First-principles data

formula & symmetry & case & theory & remark & result \\
\hline
Mg_W in a-WN & - & arithmetic mean over sites & RPBE on r2SCAN geometries & not checked against measurements; a learned potential made the glass & substitutional defect formation energy (bulk Mg and bulk W reservoirs) -0.78 eV \\
isolated neutral Kr–Ag atom pair & - & minimum-energy electronic state among those found & scalar-relativistic r2SCAN & - & HOMO energy at 2.2 Å -3.93 eV; HOMO energy at 2.4 Å -4.10 eV; HOMO energy at 2.6 Å -4.28 eV; HOMO energy at 2.8 Å -4.44 eV; HOMO energy at 3 Å -4.58 eV \\
gaseous BBr2N(CH3)2 & - & - & ωB97X-D3(BJ) & - & magnitude of the dipole moment 3.42 D \\
initially bare Si(100), with buckled dimers (p(2×2)), then modified (added HCl: 5.1 per nm²) & - & recoil ejection of SiHCl from the surface, kick along the outward normal to the group SiHCl as a whole, which has 2 Si-Si bonds to the surface and whose Si lies 1.93 Å below the highest atom, 1.18 nm² cell at 0 K, one trajectory after a recoil of 6.046 eV & r2SCAN molecular dynamics & - & force on SiHCl at 13.68 fs (positive back toward the surface) 2.99 eV/Å; force on SiHCl at 26.87 fs (positive back toward the surface) 3.56 eV/Å; force on SiHCl at 44.47 fs (positive back toward the surface) 3.47 eV/Å; force on SiHCl at 75.27 fs (positive back toward the surface) 1.62 eV/Å; force on SiHCl at 138.68 fs (positive back toward the surface) 0.06 eV/Å; force on SiHCl at 217.17 fs (positive back toward the surface) -0.12 eV/Å \\
hexagonal wurtzite GaN & - & single-domain (0001) epitaxial film, +1% in-plane biaxial strain & PBEsol & not checked against measurements & piezoelectric stress constant e33 0.86 C/m²; piezoelectric stress constant e31 -0.33 C/m²; piezoelectric stress constant e15 -0.24 C/m²; piezoelectric stress constant e31,f of a clamped thin film -0.54 C/m² \\
CH₃NH* → CH₂NH* + H* on Al/Co-terminated CoAl(110) & - & - & harmonic transition-state theory on rev-vdW-DF2 & this method missed its lab check on barriers & log10 of the forward rate coefficient in s⁻¹ at 200 °C 9.1; log10 of the forward rate coefficient in s⁻¹ at 300 °C 9.7; log10 of the forward rate coefficient in s⁻¹ at 400 °C 10.2; log10 of the backward rate constant in site⁻¹ s⁻¹ at 300 °C and unit coverages 3.2 \\
N occupying the oxygen site in a-InGaZnO₄ cooled from the melt at 270 K/ps & - & O site with d(O–Zn) = 1.93 Å and d(O–In) = 2.06, 2.13 Å in the defect-free cell & HSE06 (relaxed in HSE06) & a learned potential made the glass; not checked against measurements, and a related check on crystals missed; one site in one model & O vacancy filling energy relative to ½N₂ (q = 0 empty, q = -1 filled, EF at the CBM, negative if exothermic) 1.47 eV; O vacancy filling energy relative to ½N₂ (q = +2 empty, q = -1 filled, EF at the CBM, negative if exothermic) 1.58 eV \\
a-In-Zn-O (cation ratio In:Zn = 1:1) & - & O atom (neighbours Zn at 1.91 Å (which has 5 O), In at 2.16 Å (6 O), In at 2.21 Å (6 O), In at 2.26 Å (6 O)), quenched structure 4, no defects, broadening of 1 eV, energy axis shifted so the ZnO peak matches experiment & r2SCAN with a full core hole & such values missed their lab check; a learned potential made the glass & O K-edge onset energy (σ = 0.25 Mb) 531.62 eV; O K-edge absorption centroid position in the 528–548 eV window 538.41 eV; 1st peak energy in O K-XANES (of 2 peaks) 533.7 eV; O K-edge absorption peak energy (2nd of 2 peaks) 539.1 eV \\
second transition state in the aqueous cleavage of the Si-N bond of SiF3-N(SiH3)2 (a cluster model of silicon nitride) by HF with acetic acid & - & 3 further explicit waters, etchant at 1 mol/L, its parts already together, associative path; at this point: H transfer & B3LYP-D4/C-PCM & - & distance between the central Si and the leaving N 1.809 angstrom; absolute value of the imaginary frequency 1010 cm-1 \\
W & No. 229 & O atoms randomly occupying interstitial sites, defect-to-lattice-site ratio 6.0:100, frozen ions, orientationally averaged & PBEsol + Kubo-Greenwood & not checked against measurements; spin-orbit coupling, which is left out, would probably raise it & electrical resistivity in the T → 0 limit 49.6 micro-ohm cm; concentration-normalised residual resistivity of the defects 8.3 μΩ cm per % of sites \\
gas-phase abstraction Ru(CH2CHCHCH2)(PhEt) + OH → Ru(cyclo[C(CHCH3)CHCHCHCHCH])(CH2CHCHCH2) + H2O & - & PhEt: ethylbenzene & transition-state theory with Eckart tunneling on PW6B95-D3(BJ)//ωB97X-D3(BJ) & not checked against measurements; in ωB97M-V at 300 °C it's limited by collisions, so only an upper bound; overstated, as the saddle lies below the reactants & log10 k at 100 °C (high-pressure limit, k in cm³ molecule⁻¹ s⁻¹) -9.3; log10 k at 200 °C (high-pressure limit, k in cm³ molecule⁻¹ s⁻¹) -9.2; log10 k at 300 °C (high-pressure limit, k in cm³ molecule⁻¹ s⁻¹) -9.2; log10 k at 400 °C (high-pressure limit, k in cm³ molecule⁻¹ s⁻¹) -9.4 \\
hydrogen-terminated germanium (100)-(2×1) with one hydrogen atom at each end of every dimer & - & band of the skeletal bend at Ge bonded to three Ge and N (mixed with the torsion of CH3 bonded to N; motion of the slab's own bonds; one mode per cell) at the reacting site after the step Ge-H* + SiMe3(NMe2) → Ge-NMe2* + SiHMe3, cell area 1.3 nm² & r2SCAN+rVV10 & the product may have lower forms & contrib. of named motion to band 28 % \\